r²SCAN+rVV10 run on single Cu atom on freestanding monolayer 1H-WSe2 with a V_W defect, where it lands from above finished: q_Bader(Cu) = 0.49 e, Hirshfeld spin moment of Cu = 0.27 μ_B, spin moment of the whole cell (N↑ − N↓) = 1 μ_B, d_min(Cu–Se) = 2.40 Å, d_min(Cu–W) = 2.95 Å
r2SCAN run on copper interstitial in amorphous W64B20N16, relaxed from the largest voids, mean over sites (remark: a learned potential made the glass) finished: atoms-in-molecules (AIM) charge on Cu at the saddle of the easiest diffusion jump = 0.06 e, volume of the Bader basin of Cu at the easiest hop's saddle = 11.1 Å^3, magnetic moment of Cu at the easiest hop's saddle = 0.0 μ_B, nearest-neighbor distance of Cu at the saddle point of the lowest-barrier hop = 1.90 Å
r2SCAN run on copper interstitial in amorphous GeS2, charge +1, mean over cells' lowest sites (remark: a learned potential made the glass; the guest binds to a flaw of the glass in some cells) finished: q_Bader(Cu) = 0.55 e, spin moment of the whole cell (N↑ − N↓) = 0 μ_B
r²SCAN on r²SCAN+rVV10 geometries run on uncovered (111) face of copper, surface Cu atom (bonded to 9 Cu, and to Si of the adsorbate; level with the adsorbate-free surface's top heavy atom; Cu-Cu 2.50 to 2.54 Å, Cu-adsorbate Si 2.78 Å) beside intact adsorbed SiCl2, coverage 1.14 per nm² (remark: at best metastable, as a reacted form is lower) finished: ground-state partial charge on Cu from Bader analysis = 0.05 e, final-state Bader charge of Cu, including the core-hole charge = 0.54 e
r2SCAN run on cuprite (Cu2O), N dopant on an O site, charge -1, atom: Cu with 1 N at 1.81 Å and 1 O at 1.87 Å, 1.8 Å from the defect finished: ground-state q_Bader(Cu) = 0.47 e, shift in the QTAIM atomic charge of Cu from its value in the defect-free crystal = -0.08 e
r2SCAN run on an extra Cu atom in amorphous In2O3, charge +2, mean over cells' lowest sites (remark: a learned potential made the glass) finished: q_Bader(Cu) = 1.10 e, spin moment of the whole cell (N↑ − N↓) = 1 μ_B
r2SCAN run on copper interstitial in amorphous SnO2, charge +2, mean over cells (remark: a learned potential made the glass) finished: Q_Bader(Cu) at the initial minimum of the migration path = 1.19 e, total magnetisation at the starting point of the migration path = 1 μ_B, distance from Cu to its nearest atom at the start of migration = 1.92 Å, E_strain(IS) of the amorphous host, migration = 1.77 eV
r2SCAN run on copper interstitial in amorphous Ta3N5, charge +1, mean over cells' lowest sites (remark: a learned potential made the glass) finished: q_Bader(Cu) = 0.66 e, spin moment of the whole cell (N↑ − N↓) = 0 μ_B
r2SCAN run on α-quartz SiO2, C dopant on a Si site complexed with an interstitial Cu atom, charge +1, atom: Cu with 4 O at 2.06 to 2.14 Å and 1 C at 2.66 Å, part of the defect finished: ground-state q_Bader(Cu) = 0.73 e
r2SCAN run on an extra Cu atom in amorphous Nb2O5, charge +2, mean over cells' lowest sites (remark: a learned potential made the glass) finished: q_Bader(Cu) = 1.26 e, spin moment of the whole cell (N↑ − N↓) = 1 μ_B
r2SCAN run on cubic NiAl (Pm-3m), Cu diffusion by exchange with a vacancy, on Al's site, paired with a vacancy of Al finished: net Bader charge of the Cu atom in the transition state = 0.10 e, μ(Cu) at the transition state = 0.0 μ_B, saddle-point relaxation volume = -1.1 Å^3, closest Cu-Ni contact in the saddle-point configuration = 2.29 Å
r2SCAN run on Mo (Im-3m), Cu on Mo's site finished: Cu Bader charge = -0.36 e, μ(Cu) = 0.0 μ_B, relaxation volume = -3.3 Å^3, d_min(Cu-Mo) = 2.74 Å
r2SCAN run on cubic CoSi2 (Fm-3m), Cu diffusion by exchange with a vacancy, on Si's site, paired with a vacancy of Si (remark: a structure wasn't relaxed in its final electronic state) finished: Bader charge of Cu in the lowest-energy configuration = 0.08 e, local magnetic moment on Cu in the most stable configuration = 0.0 μ_B, defect-induced volume change upon relaxation, lowest-energy state = -4.1 Å^3, minimum Cu-Co distance in the ground state = 2.33 Å, minimum Cu-Si distance in the ground state = 2.57 Å
r2SCAN run on hexagonal NbN (P-6m2), interstitial Cu (Cu_{i}) diffusion finished: Bader charge of Cu in the lowest-energy configuration = -0.10 e, local magnetic moment on Cu in the most stable configuration = 0.0 μ_B, defect-induced volume change upon relaxation, lowest-energy state = 14.2 Å^3, minimum Cu-N distance in the ground state = 1.86 Å, minimum Cu-Nb distance in the ground state = 2.36 Å
r²SCAN+rVV10 run on one Cu atom on free-standing monolayer 1H-MoS2 with one S vacancy in the upper face, where it lands from below finished: q_Bader(Cu) = 0.58 e, Hirshfeld spin moment of Cu = 0.03 μ_B, spin moment of the whole cell (N↑ − N↓) = 1 μ_B, d_min(Cu–S) = 2.21 Å, d_min(Cu–Mo) = 2.66 Å
r2SCAN run on hexagonal Ti2AlC (P63/mmc), interstitial Cu (Cu_{i}) diffusion finished: Bader charge of Cu in the lowest-energy configuration = -2.40 e, local magnetic moment on Cu in the most stable configuration = 0.0 μ_B, defect-induced volume change upon relaxation, lowest-energy state = 8.1 Å^3, minimum Cu-Al distance in the ground state = 2.23 Å, minimum Cu-Ti distance in the ground state = 2.85 Å